Calculated properties

LAK on r2SCAN geometries predicts that an O atom (bonded to 4 In at 2.11 to 2.21 Å) in amorphous In-Ga-Zn-O (In:Ga:Zn = 4:1:1) (non-defective cell, melt-quench realization 5) (remark: such values missed their lab check; a learned potential made the glass) has an oxygen-17 quadrupolar coupling C_Q of 2.06 MHz.

HSE06 on r2SCAN geometries gives an O atom (bonded to 1 Ga and 2 Zn; 3.31 Å from the defect) at interstitial H (charge +1; as a hydroxyl; nearest metals Zn at 2.5 Å, Ga at 2.5 Å, Zn at 2.5 Å, Zn at 2.6 Å and Ga at 2.8 Å) in amorphous Ga-Zn-O with Ga:Zn = 1:1 (remark: such values missed their lab check; a learned potential made the glass; includes a lasting rearrangement of the glass) an oxygen-17 quadrupolar coupling C_Q of 5.31 MHz.

r2SCAN with semicore states predicts that an O atom (bonded to 3 In and 1 Zn at 2.00 to 2.38 Å) in amorphous In-Ga-Zn-O (In:Ga:Zn = 5:1:6) (non-defective cell, melt-quench realization 5) (remark: such values missed their lab check; a learned potential made the glass) has an oxygen-17 quadrupolar coupling C_Q of -2.32 MHz.

HSE06 on r2SCAN geometries predicts that an O atom (bonded to 2 In, 1 Ga and 1 Zn; 3.10 Å from the defect) at interstitial H (charge -1; as a hydroxyl; nearest metals Ga at 2.3 Å, Ga at 2.5 Å, Ga at 2.5 Å, Ga at 2.9 Å and In at 3.3 Å) in amorphous In-Ga-Zn-O (In:Ga:Zn = 1:4:1) (remark: such values missed their lab check; a learned potential made the glass; metals trap two of the electrons, and in HSE06 such forms are almost never as stable as charge +1; includes a lasting rearrangement of the glass) has an oxygen-17 quadrupolar coupling C_Q of -3.24 MHz.

HSE06 on r2SCAN geometries predicts that an O atom (bonded to 3 Ga; 3.91 Å from the defect) at an O vacancy holding one H (charge -1; as H on metal; the missing O was bonded to 1 In, 2 Ga and 1 Zn; nearest metals In at 1.6 Å, Ga at 2.0 Å, Ga at 2.1 Å, Zn at 2.7 Å and Ga at 3.5 Å) in amorphous In-Ga-Zn-O (In:Ga:Zn = 2:3:1) (remark: such values missed their lab check; a learned potential made the glass; it may ionize in a larger cell; metals trap two of the electrons, and in HSE06 such forms are almost never as stable as charge +1) has an oxygen-17 quadrupolar coupling C_Q of 5.51 MHz.

LAK on r2SCAN geometries gives an O atom (bonded to 3 In; 3.69 Å from the defect) at interstitial H (charge -1; as H on metal; nearest metals In at 1.8 Å, In at 2.7 Å, Zn at 2.9 Å, In at 2.9 Å and Zn at 3.5 Å) in amorphous In-Zn-O with In:Zn = 1:1 (remark: such values missed their lab check; a learned potential made the glass; the structure isn't a minimum in HSE06; usually not the lowest form at this charge) an oxygen-17 quadrupolar coupling C_Q of 5.32 MHz.

r²SCAN gives an O atom (bonded to 1 In and 2 Zn; to 2 In and 2 Zn without the defect; 2.11 Å from the defect) at an O vacancy holding two H (charge 0; as two H on metals; the missing O was bonded to 1 In and 2 Zn; nearest metals Zn at 2.0 Å, In at 2.1 Å, Zn at 2.3 Å, In at 3.4 Å and In at 3.4 Å) in amorphous In-Zn-O with In:Zn = 2:1 (remark: such values missed their lab check; a learned potential made the glass) an oxygen-17 quadrupolar coupling C_Q of 4.54 MHz and an electric field gradient asymmetry parameter of 0.40.

LAK on r2SCAN geometries gives an O atom (bonded to 2 In and 1 Ga; 3.27 Å from the defect) at interstitial H (charge -1; as a hydroxyl; nearest metals Ga at 2.3 Å, In at 2.7 Å, In at 2.8 Å, In at 2.9 Å and In at 3.1 Å) in amorphous In-Ga-O with In:Ga = 3:1 (remark: such values missed their lab check; a learned potential made the glass; metals trap two of the electrons, and in HSE06 such forms are almost never as stable as charge +1; includes a lasting rearrangement of the glass) an oxygen-17 quadrupolar coupling C_Q of 5.61 MHz.

LAK on r2SCAN geometries predicts that an O atom (bonded to 3 Ga at 1.83 to 1.94 Å) in amorphous Ga-Zn oxide (Ga:Zn = 5:1) (defect-free, quenched sample 8) (remark: such values missed their lab check; a learned potential made the glass; the sign means little, as η is near 1) has an oxygen-17 quadrupolar coupling C_Q of -4.96 MHz.

LAK on r2SCAN geometries gives an O atom (bonded to 2 In and 2 Ga; 3.23 Å from the defect) at interstitial H (charge -1; as H on metal; nearest metals Ga at 1.7 Å, In at 1.9 Å, Ga at 3.0 Å, In at 3.2 Å and In at 3.4 Å) in amorphous In-Ga-O with In:Ga = 2:1 (remark: such values missed their lab check; a learned potential made the glass; the structure isn't a minimum in HSE06; usually not the lowest form at this charge) an oxygen-17 quadrupolar coupling C_Q of -2.21 MHz.

r²SCAN predicts that an O atom (neighbours Ga at 1.92 Å (which has 4 O), Ga at 1.94 Å (4 O), Zn at 2.01 Å (3 O), Zn at 2.07 Å (4 O); 3.51 Å from the defect) at an O vacancy holding one H (charge +1; as H on metal; the missing O was bonded to 1 Ga and 3 Zn; nearest metals Zn at 1.9 Å, Zn at 1.9 Å, Ga at 2.4 Å, Zn at 3.0 Å and Ga at 3.4 Å) in amorphous In-Ga-Zn oxide (In:Ga:Zn = 1:3:2) (remark: such values missed their lab check; a learned potential made the glass) has an oxygen-17 quadrupolar coupling C_Q of 2.62 MHz and an electric field gradient asymmetry parameter of 0.69.

HSE06 on r2SCAN geometries gives an O atom (neighbours Ga at 1.78 Å (which has 4 O), Ga at 1.84 Å (4 O), In at 2.25 Å (6 O); 3.31 Å from the defect) at an O vacancy holding one H (charge -1; as H on metal; the missing O was bonded to 3 Ga; nearest metals Ga at 2.0 Å, Ga at 2.0 Å, Ga at 2.6 Å, In at 3.2 Å and Ga at 3.3 Å) in amorphous In-Ga-O with In:Ga = 1:2 (remark: such values missed their lab check; a learned potential made the glass; metals trap two of the electrons, and in HSE06 such forms are almost never as stable as charge +1) an oxygen-17 quadrupolar coupling C_Q of -4.22 MHz and an electric field gradient asymmetry parameter of 0.86.

LAK on r2SCAN geometries predicts that an O atom (neighbours Zn at 1.92 Å (which has 4 O), Zn at 1.97 Å (4 O), Zn at 1.99 Å (4 O), In at 2.22 Å (6 O); 3.55 Å from the defect) at an O vacancy (charge 0; the missing O was bonded to 4 Zn; nearest metals Zn at 1.6 Å, Zn at 1.7 Å, Zn at 1.8 Å, Zn at 2.4 Å and Zn at 3.4 Å) in amorphous In-Zn-O with In:Zn = 1:2 (remark: such values missed their lab check; a learned potential made the glass; the sign means little, as η is near 1) has an oxygen-17 quadrupolar coupling C_Q of 1.37 MHz and an electric field gradient asymmetry parameter of 0.88.

r²SCAN gives an O atom (bonded to 2 In and 2 Ga; to 1 In and 2 Ga without the defect; 3.26 Å from the defect) at an O vacancy holding one H (charge -1; as H on metal; the missing O was bonded to 1 In, 1 Ga and 1 Zn; nearest metals In at 1.9 Å, Ga at 2.0 Å, Zn at 2.4 Å, In at 2.5 Å and Ga at 3.0 Å) in amorphous In-Ga-Zn oxide (In:Ga:Zn = 3:2:1) (remark: such values missed their lab check; a learned potential made the glass; it may ionize in a larger cell; metals trap two of the electrons, and in HSE06 such forms are almost never as stable as charge +1; includes a lasting rearrangement of the glass) an oxygen-17 quadrupolar coupling C_Q of 2.32 MHz and an electric field gradient asymmetry parameter of 0.41.

LAK on r2SCAN geometries gives an O atom (bonded to 1 Ga and 2 Zn; to 1 Ga and 3 Zn without the defect; 3.51 Å from the defect) at an O vacancy with one H 4.2 Å away (charge -1; as H on metal; the missing O was bonded to 4 Zn; the metals nearest to the vacant site are Zn at 1.5 Å, Zn at 1.7 Å, In at 2.1 Å, Zn at 2.7 Å and Zn at 3.3 Å) in amorphous In-Ga-Zn-O (In:Ga:Zn = 1:1:4) (remark: such values missed their lab check; a learned potential made the glass; it may ionize in a larger cell; metals trap two of the electrons, and in HSE06 such forms are almost never as stable as charge +1) an oxygen-17 quadrupolar coupling C_Q of 3.68 MHz.

HSE06 on r2SCAN geometries predicts that an O atom (bonded to 2 In and 2 Ga; 3.34 Å from the defect) at an O vacancy (charge 0; the missing O was bonded to 1 In, 1 Ga and 1 Zn; nearest metals Ga at 1.6 Å, Zn at 1.6 Å, In at 1.9 Å, Ga at 3.5 Å and Ga at 3.6 Å) in melt-quenched amorphous InGaZnO₄ (quench rate 3 K/ps) (remark: such values missed their lab check; a learned potential made the glass) has an oxygen-17 quadrupolar coupling C_Q of 2.29 MHz.

r²SCAN predicts that an O atom (bonded to 1 Ga and 2 Zn; 2.21 Å from the defect) at an O vacancy holding two H (charge +2; as one H on metal and a hydroxyl; the missing O was bonded to 2 Ga and 1 Zn; nearest metals Ga at 1.7 Å, Zn at 2.0 Å, Ga at 2.9 Å, Zn at 3.0 Å and Ga at 3.3 Å) in amorphous Ga-Zn-O with Ga:Zn = 1:5 (remark: such values missed their lab check; a learned potential made the glass; the sign means little, as η is near 1) has an oxygen-17 quadrupolar coupling C_Q of -4.25 MHz and an electric field gradient asymmetry parameter of 0.98.

HSE06 on r2SCAN geometries predicts that an O atom (bonded to 3 In and 1 Zn; 3.11 Å from the defect) at an O vacancy (charge +2; the missing O was bonded to 3 In; nearest metals In at 2.5 Å, In at 2.6 Å, In at 2.6 Å, In at 3.4 Å and In at 3.4 Å) in amorphous In-Zn-O with In:Zn = 5:1 (remark: such values missed their lab check; a learned potential made the glass) has an oxygen-17 quadrupolar coupling C_Q of 3.37 MHz.

r2SCAN with semicore states gives an O atom (bonded to 3 Ga at 1.80 to 1.96 Å) in amorphous Ga₂O₃ (a-Ga₂O₃) (non-defective cell, melt-quench realization 8) (remark: such values missed their lab check; a learned potential made the glass) an oxygen-17 quadrupolar coupling C_Q of 5.24 MHz.

LAK on r2SCAN geometries predicts that an O atom (bonded to 1 In and 2 Ga at 1.84 to 2.10 Å) in amorphous In-Ga-O with In:Ga = 1:5 (non-defective cell, melt-quench realization 4) (remark: such values missed their lab check; a learned potential made the glass) has an oxygen-17 quadrupolar coupling C_Q of 4.14 MHz.

HSE06 on r2SCAN geometries predicts that an O atom (of a hydroxyl; neighbours Ga at 1.88 Å (which has 4 O), Zn at 2.03 Å (4 O); H at 0.985 Å; 0.99 Å from the defect) at interstitial H (charge -1; as a hydroxyl; nearest metals Zn at 2.2 Å, Zn at 2.4 Å, Ga at 2.4 Å, Zn at 2.7 Å and Zn at 2.8 Å) in amorphous In-Ga-Zn-O (In:Ga:Zn = 1:3:6) (remark: such values missed their lab check; a learned potential made the glass; metals trap two of the electrons, and in HSE06 such forms are almost never as stable as charge +1; includes a lasting rearrangement of the glass) has an oxygen-17 quadrupolar coupling C_Q of -5.53 MHz and an electric field gradient asymmetry parameter of 0.52.

LAK on r2SCAN geometries gives an O atom (bonded to 3 In and 1 Zn; 3.10 Å from the defect) at an O vacancy with one H 2.2 Å away (charge -1; as H on metal; the missing O was bonded to 1 In and 2 Ga; the metals nearest to the vacant site are Ga at 1.0 Å, Ga at 1.8 Å, In at 2.7 Å, In at 3.0 Å and Zn at 3.4 Å) in amorphous In-Ga-Zn oxide (In:Ga:Zn = 2:1:1) (remark: such values missed their lab check; a learned potential made the glass; metals trap two of the electrons, and in HSE06 such forms are almost never as stable as charge +1) an oxygen-17 quadrupolar coupling C_Q of 1.35 MHz.

LAK on r2SCAN geometries gives an O atom (bonded to 1 In, 2 Ga and 1 Zn at 1.94 to 2.10 Å) (the lower in coupling of 2 such) in amorphous In-Ga-Zn-O (In:Ga:Zn = 1:2:1) (non-defective cell, melt-quench realization 8) (remark: such values missed their lab check; a learned potential made the glass) an oxygen-17 quadrupolar coupling C_Q of -2.27 MHz.

LAK on r2SCAN geometries gives an O atom (bonded to 1 In and 3 Zn; to 1 In and 4 Zn without the defect; 2.74 Å from the defect) at an O vacancy with one H 2.8 Å away (charge -1; as H on metal; the missing O was bonded to 2 In, 1 Ga and 1 Zn; the metals nearest to the vacant site are In at 1.5 Å, In at 2.1 Å, Zn at 2.2 Å, Ga at 2.2 Å and Ga at 3.4 Å) in amorphous In-Ga-Zn-O (In:Ga:Zn = 3:1:2) (remark: such values missed their lab check; a learned potential made the glass; metals trap two of the electrons, and in HSE06 such forms are almost never as stable as charge +1) an oxygen-17 quadrupolar coupling C_Q of -1.85 MHz.

HSE06 on r2SCAN geometries predicts that an O atom (bonded to 1 In and 2 Ga; to 2 In and 2 Ga without the defect; 2.67 Å from the defect) at an O vacancy (charge 0; the missing O was bonded to 3 In and 1 Ga; nearest metals In at 1.7 Å, Ga at 1.8 Å, In at 2.2 Å, In at 2.6 Å and Ga at 3.0 Å) in amorphous In-Ga-O with In:Ga = 1:1 (remark: such values missed their lab check; a learned potential made the glass; the sign means little, as η is near 1) has an oxygen-17 quadrupolar coupling C_Q of 4.25 MHz.

LAK on r2SCAN geometries gives an O atom (bonded to 1 Ga and 3 Zn at 1.97 to 2.08 Å) in amorphous Ga-Zn-O with Ga:Zn = 1:2 (non-defective cell, melt-quench realization 3) (remark: such values missed their lab check; a learned potential made the glass) an oxygen-17 quadrupolar coupling C_Q of 2.39 MHz.

HSE06 on r2SCAN geometries predicts that an O atom (bonded to 2 Ga and 1 Zn; 3.32 Å from the defect) at interstitial H (charge -1; as H on metal; nearest metals Ga at 1.6 Å, Zn at 1.8 Å, Ga at 3.0 Å, Ga at 3.1 Å and Ga at 3.2 Å) in amorphous Ga-Zn-O with Ga:Zn = 2:1 (remark: such values missed their lab check; a learned potential made the glass; usually not the lowest form at this charge; includes a lasting rearrangement of the glass) has an oxygen-17 quadrupolar coupling C_Q of 4.69 MHz.

LAK on r2SCAN geometries predicts that an O atom (bonded to 2 In, 1 Ga and 1 Zn; 3.48 Å from the defect) at an O vacancy holding one H (charge -1; as H on metal; the missing O was bonded to 3 In and 1 Zn; nearest metals In at 1.8 Å, In at 2.2 Å, Zn at 2.2 Å, In at 2.3 Å and Zn at 3.7 Å) in amorphous In-Ga-Zn-O (In:Ga:Zn = 2:1:2) (remark: such values missed their lab check; a learned potential made the glass; it may ionize in a larger cell; metals trap two of the electrons, and in HSE06 such forms are almost never as stable as charge +1) has an oxygen-17 quadrupolar coupling C_Q of -3.50 MHz.

LAK on r2SCAN geometries gives an O atom (bonded to 3 In; 3.91 Å from the defect) at interstitial H (charge -1; as a hydroxyl; nearest metals In at 2.6 Å, In at 2.7 Å, In at 2.8 Å, In at 3.5 Å and In at 3.6 Å) in amorphous In₂O₃ (a-In₂O₃) (remark: such values missed their lab check; a learned potential made the glass; the structure isn't a minimum in HSE06; it may ionize in a larger cell; metals trap two of the electrons, and in HSE06 such forms are almost never as stable as charge +1; includes a lasting rearrangement of the glass) an oxygen-17 quadrupolar coupling C_Q of 5.29 MHz.

r2SCAN with semicore states gives an O atom (bonded to 1 In and 2 Zn at 1.94 to 2.06 Å) in amorphous In-Ga-Zn-O (In:Ga:Zn = 2:1:3) (non-defective cell, melt-quench realization 4) (remark: such values missed their lab check; a learned potential made the glass) an oxygen-17 quadrupolar coupling C_Q of -3.48 MHz.

HSE06 on r2SCAN geometries gives an O atom (bonded to 1 In and 3 Zn; 2.66 Å from the defect) at interstitial H (charge +1; as a hydroxyl; nearest metals Ga at 2.5 Å, In at 2.7 Å, Zn at 2.7 Å, Zn at 2.7 Å and Zn at 2.9 Å) in amorphous In-Ga-Zn-O (In:Ga:Zn = 1:1:2) (remark: such values missed their lab check; a learned potential made the glass) an oxygen-17 quadrupolar coupling C_Q of -2.80 MHz.

LAK on r2SCAN geometries predicts that an O atom (bonded to 2 In and 1 Zn; to 2 In and 2 Zn without the defect; 2.51 Å from the defect) at an O vacancy holding two H (charge +2; as one H on metal and a hydroxyl; the missing O was bonded to 2 In and 2 Zn; nearest metals Zn at 1.8 Å, In at 2.4 Å, In at 2.4 Å, Zn at 2.8 Å and Zn at 3.6 Å) in amorphous In-Zn-O with In:Zn = 1:5 (remark: such values missed their lab check; a learned potential made the glass) has an oxygen-17 quadrupolar coupling C_Q of 5.03 MHz.